1. a free-standing (210) film of 8 cation layers cut from antipolar orthorhombic (Pbca) Hf0.5Zr0.5O2, indexed on a 10.0 × 5.2 × 5.1 Å cell, Hf and Zr in alternate planes, with 3 H2O taken up on each face per 73 Å² cell: PBEsol on r2SCAN+rVV10 geometries (remark: not checked against measurements) ΔE vs. bulk m-phase (P21/c) and free H2O at 0 K 171.7 meV per cation, parent bulk phase energy with the monoclinic (P21/c) bulk set to zero 41.1 meV per cation